Computed values

Cs$_2$MgZnTl$_2$F$_8$ [Amm2, #38] by HSE06 -> energy of mixing from CsMgTlF4 and CsZnTlF4 in the I4mm structure 0.538 meV/atom